First-principles data

| Compound | Symmetry | Method | Maximum polar-mode LO frequency ω_LO [cm^-1] |
|---|---|---|---|
| potassium orthonitrate | Pnma | r²SCAN | 972 |
| magnesium hexafluorogermanate | R-3 | r²SCAN | 715 |
| Al1 Mo1 O9 P2 | P4/ncc | r2SCAN+U and HSE06 | 1242 |
| sodium phosphite | P2_1/c | r²SCAN | 2428 |
| Ga3 O7 V1 | R3m | r²SCAN | 1042 |
| orthorhombic Ba2SiO4 | Pnma | r²SCAN | 979 |
| tetragonal double perovskite Sr2GaSbO6 | - | r²SCAN | 754 |
| Fe1 S4 Zr2 | Cm | r2SCAN and PBEsol+U | 392 |
| H4 N1 O7 V3 | P-1 | r2SCAN+U+rVV10 and HSE06 | 3463 |
| Ca1 Mn2 O14 P4 | P1 | r2SCAN+U and HSE06 | 1298 |
| ordered Sr0.5Ca0.5Al2O4 | Imm2 | r²SCAN | 975 |
| F4 In2 Mg1 | C2/c | r²SCAN | 479 |
| La4 N2 Se3 | C2/c | r2SCAN and r2SCAN+rVV10 | 532 |
| La2 Mg1 O4 | I4/mmm | r²SCAN | 743 |
| ordered Zr0.75Ti0.25S2 | R-3m | r2SCAN and r2SCAN+rVV10 | 359 |
| Ag2 Se2 Sr1 | P-3m1 | r2SCAN and r2SCAN+rVV10 | 191 |
| C1 F2 Gd2 | P-3m1 | r2SCAN and HSE06 | 562 |
| potassium tetrathiovanadate | Pnma | r2SCAN and r2SCAN+rVV10 | 517 |
| CsEuBr3 | Pnma | r2SCAN+rVV10 and HSE06 | 176 |
| Cd2 Mg1 Se3 | Imm2 | r2SCAN and r2SCAN+rVV10 | 308 |
| Ag1 Rh1 S4 Sn1 | Imma | r²SCAN | 381 |
| Ca2 Mo1 O6 Y1 | P2_1/c | r2SCAN+U and HSE06 | 753 |
| dicalcium manganate | Cmce | r2SCAN+U and HSE06 | 826 |
| brannerite-type manganese metavanadate | - | r2SCAN+U and HSE06 | 962 |
| Ag1 Ba1 Cu1 S2 | Cmme | r²SCAN | 385 |
| O3-type NaVS2 | - | r2SCAN+U and HSE06 | 381 |
| perovskite strontium hafnium sulfide | Pnma | r²SCAN | 366 |
| iodosyl trifluoride | P2_12_12_1 | r2SCAN and r2SCAN+rVV10 | 848 |
| Sc1 Sr1 Te4 Y1 | P2/m | r2SCAN and r2SCAN+rVV10 | 242 |
| spinel tin nitride | - | r²SCAN | 704 |
| Ga2 Mn1 O8 Te1 | Cmmm | r2SCAN+U and HSE06 | 825 |
| H4 Na2 O7 Te2 | P-1 | r²SCAN | 3445 |